According to scalar-relativistic MP2, the As + Pb system (two neutral atoms in free space) (lowest state identified, atoms colliding head-on, vs. initial relative kinetic energy) (remark: not checked against measurements; less sure, as one determinant describes the pair poorly) has a distance of closest approach (at 1000 eV) of 0.700 Å.
At the CCSD(T)//ωB97X-D3(BJ) level, gaseous MnF3 (name: manganese trifluoride) (remark: not checked against measurements; a large triples correction) shows an adiabatic ionization energy of 11.85 eV.
According to r2SCAN+rVV10, a (111) slab in vacuum with 5 cation layers cut from bulk rhombohedral HfO2 (space group R3) (indexed on a 5.1 × 5.1 × 5.1 Å cell, with 1 × (OH⁻ added on the positive face and H⁺ added on the negative face) per 44 Å² cell, faces named by its polarization as cut) (remark: not checked against measurements; the film left that phase as it relaxed, and what it became depends on the search) has an excess stress per face along the cell's 7.13 Å edge (positive if tensile) of 4.18 N/m, an excess stress per face perpendicular to the cell's 7.13 Å edge (positive if tensile) of -2.52 N/m and a magnitude of the shear excess stress per face along the cell's 7.13 Å edge of 0.04 N/m.
At the ωB97M-V//r2SCAN+rVV10 level, Mo(CO)6 adsorbed at the bare (110) facet of InP (associative (non-dissociative) adsorption at 0.68 nm⁻²) (remark: the same calculation in r2SCAN+rVV10 missed its lab check) shows an adsorption energy (negative if bound) of -0.72 eV.
At the B2GP-PLYP-D3(BJ)//ωB97X-D3(BJ) level, the gas-phase dissociation Sc(MeCp) → Sc + MeCp (remark: not checked against measurements) shows a bond dissociation energy at 0 K of 3.43 eV.
According to ωB97M-V/SMD//B3LYP-D4, the aqueous cleavage of the Si-Si bond of Si(OH)F-Si on an edge of a ten-atom cage cut from silicon and capped with H, as on a (100) face (a cluster model of silicon) by OH⁻ (3 further explicit waters, etchant at 1 mol/L, associative path) (remark: this method missed its lab check; the change with temperature is unreliable) has a Gibbs energy barrier at 80 °C (largest rise from the reactants or any minimum reached first) of 61.1 kJ/mol and a log10 of the Eyring rate per bond in s⁻¹ (80 °C, 1 mol/L of etchant) of 3.8.
At the r2SCAN-D4/SMD//B3LYP-D4 level, In–O bond cleavage in InF2(H2O)-OIn(OH)2(H2O) (a cluster model of In2O3) by OH⁻ in aqueous solution (with 3 extra water molecules treated explicitly, 1 mol L⁻¹ etchant, via hydrolysis) (remark: this method missed its lab check; includes the metal's uptake of water; the metal may hold too few waters; forms with a further bridge, which can be much lower, were left out) shows a Gibbs energy of the reactant complex relative to the separated reactants (25 °C) of -107.5 kJ/mol, a Gibbs energy of the transition state relative to the separated reactants (In-O breaks, 25 °C) of -68.1 kJ/mol and a Gibbs energy of the product complex relative to the separated reactants (25 °C) of -76.9 kJ/mol.
According to PBEsol, wz-AlN with a cation-site Sc concentration of 33.3% ((0001) layer under equibiaxial strain of +1%, one Al32Sc16N48 special quasi-random cell, domain-wall-free polarity inversion through the h-BN-like layered structure) (remark: not checked against measurements) has a switching barrier of 126.6 meV per formula unit and an energy of the reversed state relative to the start, with the dopants left in place of 1.3 meV per formula unit.
At the ωB97X-D3(BJ) level, gaseous GeH2(NH2)⁻ (singlet, anion of: amidodihydridogermanium) shows a Hirshfeld charge on the Ge atom of -0.31 e, a least positive Hirshfeld charge on one lone H on the central Ge of -0.19 e, a most positive Hirshfeld charge on one lone H on the central Ge of -0.17 e and a Hirshfeld charge on the amido ligand of -0.33 e.
According to LDA on r2SCAN+rVV10 geometries, a free-standing (010) film of 6 cation layers cut from polar orthorhombic (Pca21) Hf0.5Zr0.5O2 (polar axis c, Hf and Zr in alternate planes, with 4 H2O taken up on each face per 27 Å² cell) (remark: not checked against measurements; some molecules are loosely bound and turn easily; sensitive to the arrangement of H) has a magnitude of the difference between its faces' vacuum levels of 0.01 eV.
At the ωB97M-V//ωB97X-D3(BJ) level, CuCl(NH3)⁺ → Cl⁺ + Cu(NH3) in the gas phase (remark: not checked against measurements; the double hybrid and the other functionals disagree) shows a dissociation energy at 0 K of 9.08 eV.
According to B2GP-PLYP-D3(BJ)//ωB97X-D3(BJ), gaseous HfCp2 (name: bis(cyclopentadienyl)hafnium) (remark: not checked against measurements; more diffuse functions might bind the anion more) has an anion vertical detachment energy of 0.16 eV.
At the HSE06 level, substitutional V on the Mo site in freestanding monolayer 2H-MoTe2 (remark: a hybrid suits the metal reservoir poorly; not checked against measurements) shows a formation energy when neutral (from bcc V and bcc Mo) of 0.02 eV.
According to RPBE//rev-vdW-DF2, CCHC adsorbed on Ru(0001) (remark: the same calculation in rev-vdW-DF2 missed its lab check) has a formation energy (against CH4(g) and H2(g)) of 4.30 eV.
According to PBEsol, the band of the antisymmetric Si-H stretch of SiH2 bonded to C and Si (one mode per cell) at the reacting site before the step SiH2CH3* → SiH* + CH4(g) (at two bonded surface atoms (Si-SiH2CH3 and Si-H)) on otherwise H-passivated (110) surface of Si (cell covering 1.3 square nanometres) has a harmonic wavenumber of 2131 cm-1.
At the r2SCAN level, a Zn atom (bonded to 4 O; 3.39 Å from the defect) at interstitial H (charge -1; as H on metal; nearest metals Zn at 1.7 Å, In at 2.0 Å, Zn at 2.5 Å, Ga at 3.1 Å and Zn at 3.1 Å) in amorphous In-Ga-Zn oxide (In:Ga:Zn = 1:1:2) (remark: not checked against measurements; a learned potential made the glass; usually not the lowest form at this charge; without the cell's charged background, about 0.2 eV higher per unit of positive charge; with the core hole its sign may differ) shows an initial-state Zn 1s binding-energy shift (relative to its element's mean in the defect-free film) of -0.01 eV and an initial-state Zn 1s binding-energy shift (relative to the same atom without the defect) of -0.06 eV.